Calculated properties

Q: What does r²SCAN give for rhombohedral MgIn2VO6 (R3)?
A: The a-axis length is 5.270 angstrom and the unit-cell edge length c is 13.94 angstrom.

Task: estimate the HSE06 result for a Te-for-Al substitution (Te_Al) in orthorhombic perovskite scandium orthoaluminate (1 in every 8 substituted).
Answer: a-axis length 5.255 angstrom, cell length b 7.618 angstrom, unit-cell edge length c 4.924 angstrom, average distance from the dopant site to its 6 nearest neighbors 2.199 angstrom and volumetric strain based on volume per atom 6.498 %

Task: estimate the r²SCAN result for a Nb-for-vanadium substitution (Nb_V) in orthorhombic TiV2Si6 (C222) (1 in every 8 substituted).
Answer: a-axis length 4.625 angstrom, cell length b 7.982 angstrom, unit-cell edge length c 6.411 angstrom, average distance from the dopant site to its 10 nearest neighbors 2.656 angstrom and volumetric strain based on volume per atom 1.440 %

Q: What does r²SCAN give for a Pt-for-Ni substitution (Pt_Ni) in 2H-barium nickel trioxide (1 in every 6 substituted)?
A: The a-axis length is 5.656 angstrom, the unit-cell edge length c is 4.899 angstrom, the average distance from the dopant site to its 6 nearest neighbors is 2.023 angstrom and the volumetric strain based on volume per atom is 2.667 %.

Task: estimate the r²SCAN result for a Sr-for-Y substitution (Sr_Y) in perovskite YGaO3 (Pnma) (1 in every 8 substituted).
Answer: a-axis length 5.542 angstrom, cell length b 7.573 angstrom, unit-cell edge length c 5.286 angstrom, average distance from the dopant site to its 8 nearest neighbors 2.562 angstrom and volumetric strain based on volume per atom 1.058 %

Q: What does r²SCAN give for Cd2ZnS2Te (Cm)?
A: The a-axis length is 13.95 angstrom, the cell length b is 4.170 angstrom and the unit-cell edge length c is 5.915 angstrom.

Q: What does r²SCAN give for a Se-for-Br substitution (Se_Br) in rhombohedral KIBr2 (R-3m) (1 in every 14 substituted)?
A: The a-axis length is 5.200 angstrom, the unit-cell edge length c is 24.79 angstrom, the average distance from the impurity site to its closest neighbour is 2.487 angstrom and the volumetric strain based on volume per atom is -0.669 %.

Task: estimate the r²SCAN result for As substituting for Sb (next to 3 Al and 1 Ga) in Ga5Al3Sb8 (Cmm2) (1 in 16).
Answer: a-axis length 8.665 angstrom, cell length b 8.666 angstrom, unit-cell edge length c 12.20 angstrom, average distance from the dopant site to its 4 nearest neighbors 2.515 angstrom and volumetric strain based on volume per atom -1.523 %

Q: What does r²SCAN give for monoclinic Y4GaTeSe2 (P2/m)?
A: The a-axis length is 7.248 angstrom, the cell length b is 4.131 angstrom and the unit-cell edge length c is 7.348 angstrom.

Q: What does r²SCAN give for monoclinic Co4B3 (C2/c)?
A: The a-axis length is 6.299 angstrom, the cell length b is 4.932 angstrom and the unit-cell edge length c is 7.509 angstrom.

Q: What does r²SCAN give for ScNi6P4 (P-6m2)?
A: The a-axis length is 6.552 angstrom and the unit-cell edge length c is 3.492 angstrom.

Q: What does r²SCAN give for a Ta-for-Zr substitution (Ta_Zr) in tetragonal ZrAgIn2 (P4/mmm) (1 in every 8 substituted)?
A: The a-axis length is 4.423 angstrom, the unit-cell edge length c is 4.210 angstrom, the average distance from the dopant site to its 12 nearest neighbors is 3.045 angstrom and the volumetric strain based on volume per atom is -0.994 %.

Q: What does r²SCAN give for tetragonal Y4Sc4CdIn23 (I4/mmm)?
A: The a-axis length is 9.103 angstrom and the unit-cell edge length c is 18.18 angstrom.

Task: estimate the r²SCAN result for Ni substituting for Nb in Nb3S4 (P63/m) (1 in 12).
Answer: a-axis length 9.634 angstrom, unit-cell edge length c 3.403 angstrom, average distance from the dopant site to its 8 nearest neighbors 2.627 angstrom and volumetric strain based on volume per atom 0.766 %

Task: estimate the r²SCAN result for a Se-for-O substitution (Se_O) in a sheet of Ge2O3 (1 in every 18 substituted).
Answer: a-axis length 4.920 angstrom, geometric thickness (center to center of the outermost atoms) 4.286 angstrom, average distance from the dopant site to its 3 nearest neighbors 2.482 angstrom and change in the in-plane area per atom 2.512 %

Task: estimate the r²SCAN result for a Cl-for-O substitution (Cl_O) in cubic Ca6Mg2O (Fm-3m) (1 in every 4 substituted).
Answer: a-axis length 10.35 angstrom, average distance from the dopant site to its 6 nearest neighbors 2.791 angstrom and volumetric strain based on volume per atom 3.340 %